DFT (PBEsol) run on Mn6P2N (C2/m, no. 12) finished: density = 7.23 g/cm³, states at Fermi level = 0.76 per eV per atom
r2SCAN meta-GGA run on Cu3VO5Cl (Cm) finished: density = 4.07 g/cm³, energy above competing phases = 36 meV/atom, cohesive energy = 4.53 eV/atom, states at Fermi level = 0.35 per eV per atom
r2SCAN meta-GGA run on Li3DyS3 (Pm) finished: density = 3.41 g/cm³, energy above competing phases = 40 meV/atom
r2SCAN meta-GGA run on Hg3Ga6S11 (P1, no. 1) finished: density = 4.85 g/cm³, energy above competing phases = 44 meV/atom, cohesive energy = 3.18 eV/atom
r2SCAN meta-GGA run on WCrSi (Cmcm), no spin finished: density = 11.51 g/cm³, cohesive energy = 5.54 eV/atom, states at Fermi level = 0.636 per eV per atom
r2SCAN meta-GGA run on calcium yttrium aluminate (I4mm, no. 107) finished: density = 4.67 g/cm³, energy above competing phases = 16 meV/atom, cohesive energy = 6.53 eV/atom
r2SCAN meta-GGA run on ThMnAl (Imma, no. 74) finished: density = 8.33 g/cm³, energy above competing phases = -18 meV/atom, cohesive energy = 4.55 eV/atom, states at Fermi level = 0.87 per eV per atom
r2SCAN meta-GGA run on Mn2FeTaO6 (R-3, no. 148) finished: density = 6.62 g/cm³, energy above competing phases = -4 meV/atom, cohesive energy = 5.93 eV/atom
DFT (PBE) run on MnNi8Sb (P4/m) finished: density = 9.02 g/cm³, energy above competing phases = 36 meV/atom, cohesive energy = 4.52 eV/atom, states at Fermi level = 1.27 per eV per atom
DFT (PBE) run on C2H4B6O7 (C2, no. 5) finished: density = 0.71 g/cm³, energy above competing phases = 125 meV/atom, cohesive energy = 5.84 eV/atom
r²SCAN+rVV10 run on Ba2Cu2MgS4 (Fddd, no. 70) finished: density = 4.56 g/cm³, energy above competing phases = 417 meV/atom, cohesive energy = 4.12 eV/atom
r²SCAN+rVV10 run on CsLiBr2 (P4/nmm) finished: density = 3.85 g/cm³, energy above competing phases = 1 meV/atom, cohesive energy = 3.24 eV/atom
r²SCAN+rVV10 run on LiZnP (F-43m) finished: density = 3.73 g/cm³, energy above competing phases = -132 meV/atom, cohesive energy = 2.93 eV/atom
r2SCAN meta-GGA run on Lu2ZnTiO6 (R3, no. 146) finished: density = 7.83 g/cm³, energy above competing phases = 53 meV/atom, cohesive energy = 6.39 eV/atom
r²SCAN+rVV10 run on Ni3FeO4 (I4/mmm, no. 139) finished: density = 6.61 g/cm³, cohesive energy = 5.02 eV/atom
r²SCAN+rVV10 run on Cs2AuInBr6 (Fm-3m, no. 225) finished: density = 5.35 g/cm³, energy above competing phases = 85 meV/atom, cohesive energy = 2.94 eV/atom, states at Fermi level = 0.15 per eV per atom
r²SCAN+U run on RaBaFeWO6 (I-4m2, no. 119) finished: density = 8.32 g/cm³, energy above competing phases = 2 meV/atom
r2SCAN meta-GGA run on NiMnS4 (P21/c, no. 14) finished: density = 3.97 g/cm³, energy above competing phases = 52 meV/atom, cohesive energy = 3.84 eV/atom, states at Fermi level = 0.14 per eV per atom
r2SCAN meta-GGA run on barium thorium oxide (Pnma, no. 62) finished: density = 7.58 g/cm³, energy above competing phases = 10 meV/atom, cohesive energy = 6.93 eV/atom [lab value: BaThO3 (perovskite type): density = 7.68 g/cm³ (X-ray cell volume)]
r²SCAN+rVV10 run on KRh2Te2 (I4/mmm), no spin finished: density = 6.80 g/cm³, cohesive energy = 4.02 eV/atom, states at Fermi level = 0.638 per eV per atom
r²SCAN+D4 run on S2Cl3 (P-1, no. 2) finished: density = 2.00 g/cm³, energy above competing phases = 49 meV/atom
DFT (PBE) run on HfVAl (Cmcm, no. 63) finished: density = 8.32 g/cm³, energy above competing phases = -5 meV/atom, cohesive energy = 5.36 eV/atom, states at Fermi level = 0.95 per eV per atom
r2SCAN meta-GGA run on LuAuGe (P63mc, no. 186) finished: density = 11.55 g/cm³, energy above competing phases = 51 meV/atom, cohesive energy = 4.65 eV/atom, states at Fermi level = 0.078 per eV per atom
DFT (PBE) run on LuAu2 (I4/mmm, no. 139) finished: density = 15.50 g/cm³, energy above competing phases = -95 meV/atom, cohesive energy = 4.28 eV/atom, states at Fermi level = 0.33 per eV per atom